With r2SCAN+rVV10, we obtain for the band of the bend of OH bonded to Ga and In (the 3rd highest in wavenumber of 4 such; one mode per cell) at the reacting site before the step O-SiH2(NEt2)* + H2O → O-SiH2(OH)* + HNEt2 (earlier: SiH2(NEt2)2 binds at O-H and loses NEt2 as HNEt2) on amorphous InGaZnO$_{4}$ with a surface OH density of 6.9 nm⁻² (slab model with a cell area of 1.2 nm²) (remark: not checked against measurements; one small patch, and a learned potential made the glass) an infrared intensity per cell for polarization perpendicular to the surface of 8.0 km/mol.
With r2SCAN+rVV10, we obtain for the band of the bend of CH bonded to two C and Ru (mixed with the C-C stretch of CH bonded to two C and Ru; the highest in wavenumber of 7 such; one mode per cell) at the reacting site after the step aniline → NHPh* + H* (aniline dissociates at a bond to H) on bare Ru(0001) surface (slab model with a cell area of 1.0 nm²) (remark: not checked against measurements; the product may have lower forms) an infrared intensity per cell for polarization perpendicular to the surface of 0.3 km/mol.
Calculations on the band of the rock of CH2 bonded to C and N (mixed with the rock of CH3 bonded to C; one mode per cell) at the reacting site after the step N-H* + Hf(NEtMe)4 → N-Hf(NEtMe)3* + HNEtMe on (NH$_{2}$ + H)/Si(100)-(2×1) with one pair on every dimer and all pairs oriented alike along the row (slab model with a cell area of 1.2 nm²) with r2SCAN+rVV10 (remark: not checked against measurements; the product may have lower forms) yield an infrared intensity per cell for polarization perpendicular to the surface of 0.0 km/mol.
With r2SCAN+rVV10, we obtain for the band of the O-H stretch of hydrogen-bonded OH bonded to Si (one mode per cell) at the reacting site after the step Zn-O-H* + Hf(NMe2)4 → Zn-O-Hf(NMe2)3* + HNMe2 (earlier: ZnMe2 binds at O-H and loses Me as CH4, then H2O replaces the grafted group's Me with OH, releasing CH4) on OH-terminated α-cristobalite SiO$_{2}$(101) with 4.9 single Si-OH groups per nm² (slab model with a cell area of 1.6 nm²) (remark: not checked against measurements; the product may have lower forms) an infrared intensity per cell for polarization perpendicular to the surface of 820 km/mol.